First-principles data

rhombohedral Cu3Se2 [R32, rhombohedral] (under biaxial strain of +1.2% in the (0001) plane) was studied in HSE12s, where its density of states within about 0.2 eV of the Fermi level equals 0.578 states/eV per atom.
Within DFT-HSE06, rhombohedral W2PtAl3 [R-3m, rhombohedral] is found to have a density of states within about 0.2 eV of the Fermi level of 0.367 states/eV per atom.
Within DFT (LDA), hexagonal Ge2Sb2Te5 [P-3m1, trigonal] (+1.5% [1-100]/[0001] shear strain) (remark: doubtful: the k-mesh, or the interpolation on it, may be too coarse) is found to have a density of states within about 0.2 eV of the Fermi level of 0.115 states/eV per atom.
Within vdW-DF2, trigonal CaYLi2Ga2 [P-3m1, trigonal] is found to have a density of states within about 0.2 eV of the Fermi level of 0.725 states/eV per atom.
tetragonal Sr2FeIr4Ge3 [P-4m2, tetragonal] was studied in MGGAC, where its density of states within about 0.2 eV of the Fermi level equals 0.481 states/eV per atom, its spin polarisation near the Fermi level equals -31.34 % and its largest spin moment on one atom equals 3.255 μB.
Within DFT-r2SCAN, monoclinic SrCaPd2Ga4Si2 [C2, monoclinic] is found to have a density of states within about 0.2 eV of the Fermi level of 0.268 states/eV per atom.
Within rSCAN, Hf4GaGeC2 [P-6m2] is found to have a density of states within about 0.2 eV of the Fermi level of 0.325 states/eV per atom.
Within rSCAN, orthorhombic PtBiSe [Pmn2_1, orthorhombic] is found to have a density of states within about 0.2 eV of the Fermi level of 0.526 states/eV per atom.
Within DFT-PBEsol, orthorhombic Ru5Ge [Cmmm, orthorhombic] (+4.5% [001]/[100] shear strain) is found to have a density of states within about 0.2 eV of the Fermi level of 1.084 states/eV per atom, an energy relative to the unstrained cell of 17.42 meV/atom and a shear stress of 9.026 GPa.
orthorhombic TaTiCo6 [Pmm2, orthorhombic] (under biaxial strain of +2% in the (001) plane) was studied in DFT-PBEsol, where its density of states within about 0.2 eV of the Fermi level equals 1.229 states/eV per atom, its spin polarisation near the Fermi level equals -48.93 %, its largest spin moment on one atom equals 0.959 μB, its energy relative to the unstrained cell equals 10.85 meV/atom and its mean in-plane stress, positive in tension equals 7.169 GPa.
hexagonal LaAu3Al2 [P6/mmm, hexagonal] was studied in HSE12s, where its density of states within about 0.2 eV of the Fermi level equals 0.376 states/eV per atom.
tetragonal Rh8Ge [I4/mmm, tetragonal] was studied in HISS, where its density of states within about 0.2 eV of the Fermi level equals 0.940 states/eV per atom.
Within DFT-r2SCAN, tetragonal NbIrGa5 [P4/mmm, tetragonal] (at a pressure of 5 GPa) is found to have a density of states within about 0.2 eV of the Fermi level of 0.432 states/eV per atom.
trigonal Y2Pd6In [P-3m1, trigonal] was studied in DFT-HSE06 (remark: doubtful), where its density of states within about 0.2 eV of the Fermi level equals 0.303 states/eV per atom.
rhombohedral In4C3 [R-3m, rhombohedral] (ε_[11-20] = +3%, uniaxial) was studied in DFT-PBEsol, where its density of states within about 0.2 eV of the Fermi level equals 0.056 states/eV per atom, its energy relative to the unstrained cell equals 6.602 meV/atom and its uniaxial stress, positive in tension equals 4.149 GPa.
Within r2SCAN+rVV10, trigonal HfSnS2Te2 [P-3m1, trigonal] (under biaxial strain of -2% in the (0001) plane) is found to have a density of states within about 0.2 eV of the Fermi level of 0.194 states/eV per atom.